Computed values

silicon, Os interstitial, charge: -1 e, spin state: S = 1/2, approximate point group: -42m (D2d) / HSE06 / net spin on all the Os atoms: 0.48 electrons / net spin on all the Si atoms: 0.52 electrons